Computed values

At the r2SCAN+D3(BJ) level, Sc3As2S (Immm) (at 5 GPa) shows a mean atomic volume of 18 Å^3/atom.
At the PET-OMAD-S (machine-learned potential) level, Ag2CdTiSe2Te2 (Fmm2) shows a bulk modulus B of 49 GPa.
At the LDA level, BaCa2C3N6 (C2/m) shows a CaCN2–BaCN2 mixing energy (R-3m endmembers as reference) of 11.93 meV/atom.
At the PET-OMat-S (machine-learned potential) level, B2Ga2Al3P7 (R3m) (remark: without LO-TO splitting) shows a highest-frequency Γ mode without LO–TO splitting of 704 cm-1.
At the SevenNet-0 (machine-learned potential) level, V2GaC (P63/mmc) (+3% biaxial strain in the (0001) plane) shows an energy difference ΔE with respect to the unstrained lattice of 12.81 meV/atom and a ⟨σ∥⟩ (tension positive) of 5.394 GPa.
According to r2SCAN, MgLaCu (P4/nmm) has a (ρλ)_c of 35.22 10⁻¹⁶ Ω m².
At the rVV10 level, Zr3S4Te2 (P-3m1) (at a pressure of 1.5 GPa) shows a minimum optical phonon frequency ω_min at the Γ point (imaginary modes negative) of 23.81 cm-1.
According to r2SCAN+D3(BJ), MgCdVO4 (Cm) (remark: doubtful: it includes the strain energy of another functional's geometry) has a formation energy from the elements of -2.2 eV atom⁻¹.
At the HSE12 level, GeTiO4 (Cc) (-2% equibiaxial strain in (100)) shows a calculated smallest direct gap of 6.935 eV.
At the PBEsol level, KNaMg2Bi2 (P4mm) (remark: doubtful: the gap is so narrow that the bands may be inverted) shows an average electron effective mass of 0.03 mₑ.
At the r2SCAN level, Tl3In2Cl2Br3 (Cm) (remark: doubtful) shows an average electron effective mass of 0.32 mₑ.
At the r2SCAN+D3(BJ) level, La3LuO6 (P3m1) (remark: without LO-TO splitting) shows a highest-frequency Γ mode without LO–TO splitting of 556 cm-1.
At the BEEF-vdW level, LaZnGe3 (I-4m2) shows a density of states within about 0.2 eV of the Fermi energy of 0.486 states/eV per atom.
According to HSE06, Zr3HfZn4 (P4/mmm) has a formation energy from the elements of -0.3 eV atom⁻¹.
At the rVV10 level, ZrSn2Se6 (R-3) shows a bulk modulus B of 34 GPa.
At the TPSSh level, PbZnSSe (P63mc) (at 1 GPa) shows a calculated Eg of 1.0 eV.
According to PET-OMAD-S+D3(BJ) (machine-learned potential), Al2ScGaN4 (R3m) has an elastic tensor component C44 of 139.9 GPa, a νH of 0.214, a longitudinal sound speed in the polycrystalline material of 9.464 km s⁻¹, an isotropic aggregate VS of 5.710 km s⁻¹ and a Debye temperature from elastic constants of 900.6 K.
At the HSE06+D3(BJ) level, Hf2SiPTe2 (P-4m2) shows a mean atomic volume of 21 Å^3/atom.
At the r2SCAN level, Pt2CuGa (P4/mmm) (remark: without LO-TO splitting) shows a highest-frequency Γ mode without LO–TO splitting of 212 cm-1.
According to r2SCAN, CaLa2SnO6 (R3) has an average electron effective mass of 0.70 mₑ.
At the WC level, Ti2InAl (P4/mmm) shows a density of states within about 0.2 eV of the Fermi energy of 0.848 states/eV per atom and an average Fermi velocity of 3.068 10⁵ m/s.
According to PET-OMAD-S+D3(BJ) (machine-learned potential), Li2CdSiTe4 (I-42m) (remark: without LO-TO splitting) has a highest-frequency Γ mode without LO–TO splitting of 388 cm-1.
According to PBEsol+DMFT, VW2CN2 (C2) (at 15 GPa) has a maximum long-time d-shell magnetic moment in the paramagnetic phase of 0.120 Bohr magnetons, a largest instantaneous d-electron local moment of 1.694 Bohr magnetons and a quasiparticle mass enhancement 1/Z of 1.119.
At the HSE06 level, KBr2 (C2/m) (+3% biaxial strain in the (100) plane) (remark: without LO-TO splitting) shows a highest-frequency Γ mode without LO–TO splitting of 200 cm-1.
According to OFR2, scheelite-type hafnium silicate (I41/a) (+2.4% equibiaxial strain in (110)) has a calculated smallest direct gap of 4.974 eV.
According to PBEsol, MgCaTe2 (P4/mmm) (remark: doubtful) has a minimum optical phonon frequency ω_min at the Γ point (imaginary modes negative) of 45.57 cm-1.
According to r2SCAN, SiGe (R3m) has a minimum optical phonon frequency ω_min at the Γ point (imaginary modes negative) of 48.27 cm-1, an isotropic average of the lattice thermal conductivity tensor at 300 K of 95.79 W/(m·K), a lattice thermal conductivity κ⊥ (normal to c) at 300 K of 105.3 W/(m·K), a κph ∥ c at 300 K of 76.71 W/(m·K) and an average κL at 300 K (isotopically pure) of 135.7 W/(m·K).
According to r2SCAN, K2CaIBr3 (Cm) (+2% strain applied along the [010] axis) has a minimum optical phonon frequency ω_min at the Γ point (imaginary modes negative) of 42.16 cm-1, a ⟨ε∞⟩ of 2.878 and a n_avg (long-wavelength limit, mean over directions) of 1.696.
At the r2SCAN level, CdGeAsSb (Cc) shows a mean atomic volume of 28 Å^3/atom.
According to r2SCAN+SOC, BaSrZn2SiAl (P3m1) (remark: doubtful: the average over energy may be far from the value at the Fermi level itself, and can even change the other way) has a density of states within about 0.2 eV of the Fermi energy of 0.517 states/eV per atom.
At the HSE06 level, AgCNS (C2/c) (at 4 GPa) shows a calculated smallest direct gap of 3.385 eV.
According to PBEsol, Rh2Cd3In (Fmmm) has a bulk modulus B of 107 GPa.